DFT results

Y2Pd2Ge [Immm]; DFT-PBEsol (remark: without LO-TO splitting); highest-frequency Γ mode without LO–TO splitting: 215 cm-1
Cu2GeS3 [Imm2, No. 44], +1.2% uniaxial strain along [001]; DFT-r2SCAN (remark: without LO-TO splitting); highest-frequency Γ mode without LO–TO splitting: 397 cm-1
AgSeO4 [P-1, No. 2], on the lattice of AgSO4; OFR2; average DOS within approximately ±0.4 eV of the Fermi level: 0.348 states/eV per atom
Si2TeS3 [Cm, No. 8]; PET-OMat-S+D3(BJ) (machine-learned potential); formation enthalpy: -0.5 eV atom⁻¹